Calculated properties

Calculations on AuSc3O6 [P-1] (at 300 K) with r2SCAN meta-GGA yield a cubic anharmonic force as a percentage of the harmonic force at classical thermal displacements of 15, a percentage contribution of four-phonon processes to the scattering of heat-carrying phonons of 5 and a Wigner coherence term as a percentage of total κL of 6.

Calculations on Cu3Cr8SnS16 [R3m, rhombohedral] (temperature: 600 K) with r2SCAN meta-GGA yield a cubic anharmonic force as a percentage of the harmonic force at classical thermal displacements of 24, a percentage contribution of four-phonon processes to the scattering of heat-carrying phonons of 9 and a Wigner coherence term as a percentage of total κL of 7.

With r2SCAN meta-GGA, we obtain for Ba2La2ZnW2O12 [R-3] (at 300 K) a cubic anharmonic force as a percentage of the harmonic force at classical thermal displacements of 15, a percentage contribution of four-phonon processes to the scattering of heat-carrying phonons of 7 and a Wigner coherence term as a percentage of total κL of 21.

With r²SCAN+rVV10, we obtain for MgGa2Te4 [I-4, tetragonal] (temperature: 300 K) a cubic anharmonic force as a percentage of the harmonic force at classical thermal displacements of 19, a percentage contribution of four-phonon processes to the scattering of heat-carrying phonons of 8 and a Wigner coherence term as a percentage of total κL of 1.

Calculations on Sc3AsTe3 [P63/m, hexagonal] (temperature: 600 K) with r²SCAN+rVV10 yield a cubic anharmonic force as a percentage of the harmonic force at classical thermal displacements of 27, a percentage contribution of four-phonon processes to the scattering of heat-carrying phonons of 6 and a Wigner coherence term as a percentage of total κL of 11.

With r2SCAN meta-GGA, we obtain for BiHfIrO6 [P-31c, trigonal] (temperature: 300 K) a cubic anharmonic force as a percentage of the harmonic force at classical thermal displacements of 16, a percentage contribution of four-phonon processes to the scattering of heat-carrying phonons of 10 and a Wigner coherence term as a percentage of total κL of 16.

Calculations on rhombohedral tetraaluminium tricarbide [R-3m, rhombohedral] (temperature: 300 K) with r2SCAN meta-GGA yield a cubic anharmonic force as a percentage of the harmonic force at classical thermal displacements of 13, a percentage contribution of four-phonon processes to the scattering of heat-carrying phonons of 4 and a Wigner coherence term as a percentage of total κL of 1.

With r2SCAN meta-GGA, we obtain for FePS [P21/c, monoclinic] (temperature: 300 K) a cubic anharmonic force as a percentage of the harmonic force at classical thermal displacements of 11, a percentage contribution of four-phonon processes to the scattering of heat-carrying phonons of 5 and a Wigner coherence term as a percentage of total κL of 0.00.

With r²SCAN+U, we obtain for Ni2MnGeO6 [R3] (at 300 K) a cubic anharmonic force as a percentage of the harmonic force at classical thermal displacements of 14, a percentage contribution of four-phonon processes to the scattering of heat-carrying phonons of 2 and a Wigner coherence term as a percentage of total κL of 2.

Calculations on MnFeSi2O6 [C2/c, monoclinic] (temperature: 300 K) with r²SCAN+U yield a cubic anharmonic force as a percentage of the harmonic force at classical thermal displacements of 14, a percentage contribution of four-phonon processes to the scattering of heat-carrying phonons of 11 and a Wigner coherence term as a percentage of total κL of 12.

Calculations on MgF2 [Pbcn] (at 300 K) with r2SCAN meta-GGA yield a cubic anharmonic force as a percentage of the harmonic force at classical thermal displacements of 17, a percentage contribution of four-phonon processes to the scattering of heat-carrying phonons of 7 and a Wigner coherence term as a percentage of total κL of 4.

Calculations on Ba2MnZrSe5 [Cmc21, orthorhombic] (temperature: 600 K) with r²SCAN+rVV10 yield a cubic anharmonic force as a percentage of the harmonic force at classical thermal displacements of 29, a percentage contribution of four-phonon processes to the scattering of heat-carrying phonons of 16 and a Wigner coherence term as a percentage of total κL of 31.